An In atom (bonded to 5 O; 2.59 Å from the defect) at interstitial H (charge -1; as a hydroxyl; nearest metals In at 2.6 Å, In at 2.6 Å, Zn at 2.8 Å, In at 2.9 Å and Zn at 3.1 Å) in amorphous oxide with a metal composition of In:Ga:Zn = 2:1:2 was studied in r²SCAN (remark: not checked against measurements; a learned potential made the glass; it may ionize in a larger cell; metals trap two of the electrons, and in HSE06 such forms are almost never as stable as charge +1; without the cell's charged background, about 0.2 eV higher per unit of positive charge; with the core hole its sign may differ), where its initial-state In 1s core-level binding energy shift relative to the In average in the defect-free film equals -0.09 eV and its initial-state In 1s core-level binding energy shift relative to the same atom in the defect-free structure equals 0.12 eV.
An In atom (bonded to 6 O; 2.87 Å from the defect) at interstitial H (charge +1; as a hydroxyl; nearest metals In at 2.7 Å, Zn at 2.7 Å, Zn at 2.8 Å, In at 2.8 Å and In at 2.9 Å) in amorphous oxide with a metal composition of In:Ga:Zn = 4:1:1 was studied in r²SCAN (remark: not checked against measurements; a learned potential made the glass; without the cell's charged background, about 0.2 eV higher per unit of positive charge; with the core hole its sign may differ), where its initial-state In 1s core-level binding energy shift relative to the In average in the defect-free film equals 0.20 eV and its initial-state In 1s core-level binding energy shift relative to the same atom in the defect-free structure equals 0.25 eV.
An In atom (bonded to 4 O and 1 H; to 5 O without the defect; 1.84 Å from the defect) at an O vacancy holding one H (charge +1; as H on metal; the missing O was bonded to 2 In and 1 Ga; nearest metals In at 1.9 Å, Ga at 2.0 Å, In at 2.5 Å, In at 3.4 Å and In at 3.4 Å) in amorphous In-Ga oxide (In:Ga = 2:1) was studied in r²SCAN (remark: not checked against measurements; a learned potential made the glass; without the cell's charged background, about 0.2 eV higher per unit of positive charge; with the core hole its sign may differ), where its initial-state In 1s core-level binding energy shift relative to the In average in the defect-free film equals 0.56 eV and its initial-state In 1s core-level binding energy shift relative to the same atom in the defect-free structure equals 0.45 eV.